Computed values

GGA-PBEsol gives Sr2NiO4 (I4/mmm) (spins alternating (001) planes) a magnetization M of 0.0 Bohr magnetons per atom.